Computed values

Ag3In2 (space group P-3m1, #164)
functional: HSE06
remark: doubtful: it includes the strain energy of another functional's geometry
formation energy: -0.03 eV per atom

Hf2NiSi2 (space group C2/m, #12)
functional: PET-OMat-S (machine-learned potential)
formation energy: -0.87 eV per atom

Cu8Ga (space group I4/mmm)
functional: PBEsol
formation energy: -0.05 eV per atom

NiTi2Ge2 (space group C2/m, #12)
functional: PBEsol
formation energy: -0.68 eV per atom

W4Ru2CoCu (space group Amm2, #38)
functional: r2SCAN
formation energy: 0.19 eV per atom

RhCo2Cu2Al (space group Imm2)
functional: r2SCAN
formation energy: -0.02 eV per atom

BaAl2GeO6 (space group R-3, #148)
functional: RPA@r²SCAN
formation energy: -2.93 eV per atom

Ga3Al5N7Sb (space group P3m1, #156)
functional: HSE06
remark: doubtful: it includes the strain energy of another functional's geometry
formation energy: -1.02 eV per atom

titanium(III) oxybromide (TiOBr) (space group Pmmn, #59)
functional: rVV10
formation energy: -2.35 eV per atom

Ti2VMoS8 (space group Pmm2, #25)
functional: BEEF-vdW
remark: doubtful: it includes the strain energy of another functional's geometry
formation energy: -1.02 eV per atom

Mn2Pt3 (space group I4/mmm, #139)
functional: r2SCAN
remark: not the ground state
formation energy: -0.58 eV per atom

Pt3SeS3Te2 (space group P3m1, #156), P3m1 order with 17% unlike pairs
functional: rev-vdW-DF2
formation energy: -0.38 eV per atom

ordered In0.875Ga0.125As0.625Sb0.375 (space group R3m, #160)
functional: r2SCAN
formation energy: -0.32 eV per atom

RuW3Ni2Co2Al8 (space group Fmmm, #69)
functional: optB86b-vdW
remark: doubtful: it includes the strain energy of another functional's geometry
formation energy: -0.30 eV per atom

Na3RhO4 (space group I4/mmm)
functional: HSE06
remark: doubtful: it includes the strain energy of another functional's geometry
formation energy: -1.00 eV per atom

AsInS2 (space group R3m, #160)
functional: HSE06
formation energy: -0.09 eV per atom